Computed values

Calculations on the insertion reaction CrO₂Cl₂ + SiCl₂ → CrO₂(SiCl₃)Cl in the gas phase with PBE0-D3(BJ) on a saddle from the learned potential OrbMol-v2 (remark: not checked against measurements; DFT didn't confirm this saddle) yield a singlet TS electronic energy with respect to the isolated reactants of -14.7 kJ/mol.
With r2SCAN molecular dynamics, we obtain for the recoil ejection of SiF from the surface of Si(111):Cl (1 Cl per top Si) after Cl → F exchange at 0.9 sites/nm² (single trajectory, recoil energy 7.732 eV, whole SiF group kicked along the outward surface normal, 3 Si–Si bonds to the surface, group's Si atom 2.07 Å below the topmost atom, 1.15 nm² cell, 0 K) a magnetic moment summed over the atomic spheres of the SiF at 113.59 fs of 0.18 μB and a magnetic moment summed over the atomic spheres of the SiF at 139.74 fs of 0.23 μB.
With RPBE on r2SCAN geometries, we obtain for tungsten on the silicon site (W_Si) in RhSi (rhodium silicide) (space group Pnma, orthorhombic) (chemical potentials bounded by the elemental phases or spontaneous vacancy formation, competing compounds not considered) (remark: not checked against measurements) a heat of solution of bulk tungsten at the Rh-rich limit of 1.82 eV and a heat of solution of bulk tungsten at the Si-rich limit of 3.40 eV.
Calculations on an In atom (bonded to 6 O; 3.84 Å from the defect) at an O vacancy (charge 0; the missing O was bonded to 1 In and 2 Ga; nearest metals Ga at 1.5 Å, Ga at 1.7 Å, In at 2.2 Å, Ga at 3.5 Å and Ga at 3.6 Å) in amorphous In-Ga oxide (In:Ga = 1:5) with LAK on r2SCAN geometries (remark: such values missed their lab check, which had only other elements; a learned potential made the glass; the sign means little, as η is near 1) yield a ¹¹⁵In C_Q of -243 MHz.
Calculations on monoclinic Al:ZrO₂ (space group P21/c) with 12.5% Al on the cation sublattice, 3.12% compensating vacancies on the O sublattice and sequential dopant filling of adjacent cation layers perpendicular to the polar phase's c axis (Zr₂₈Al₄O₆₂ cell at its equilibrium lattice parameters) with r2SCAN+rVV10 (remark: not checked against measurements; the monoclinic phase is strongly distorted) yield a bulk modulus (Voigt–Reuss–Hill average) of 190 GPa and a modulus of rigidity (Hill average) of 80 GPa.
Calculations on a single Pd adatom at a close-packed step of fcc Co(100) with RPBE (remark: the same calculation in r2SCAN+rVV10 missed its lab check on barriers) yield an upper-terrace diffusion barrier (hopping) of 0.512 eV, an E_a for hopping along the step foot of 0.225 eV, a step-down diffusion barrier via the hopping mechanism, relative to the upper-edge site of 0.862 eV, an ES barrier for descent by hopping, E_saddle(step) − E_saddle(terrace) of 0.294 eV, a step-descent barrier by exchange, from the upper step edge of 0.933 eV and an ESB for descent by exchange (descent transition state relative to terrace transition state) of 0.365 eV.
With r2SCAN+rVV10, we obtain for one triplet O2 molecule in non-crystalline TiSi₂O₆ (at one cell's bottleneck, in a ring of 3 Ti, 4 Si and 7 O atoms, centred 2.33 Å from the nearest atom of the undisturbed glass, closest contact O to O 2.46 Å, at the transition state) (remark: a learned potential made the glass; the search can miss sites where the gas takes an electron or reacts) a net Bader charge on the molecule of -0.04 e, a proportion of the isolated molecule's spin that remains localised on it of 0.98, an internuclear distance of the molecule's bond of 1.226 Å, a Δr_max of the host atoms of 0.34 Å and a glass deformation energy E_def of 0.32 eV.
With transition-state theory on rev-vdW-DF2//r2SCAN+rVV10, we obtain for the reaction GeH4(g) + H* → GeH3* + H2(g) (exchange with a surface group; the molecule's H atom bonds to the surface group's H atom, and the rest of the molecule stays on the surface) at a surface N adatom on H-covered AlN(0001)-(2×2) surface with N adatoms (surface supercell of 1.00 nm²) (remark: not checked against measurements) a log rate (base 10, s⁻¹ per free site) with the gas at 1 Torr as the initial state, at 1100 °C of -6.1, a log rate (base 10, s⁻¹ per free site) with the gas at 1 Torr as the initial state, at 1350 °C of -4.6 and a log rate (base 10, s⁻¹ per free site) with the gas at 1 Torr as the initial state, at 1600 °C of -3.5.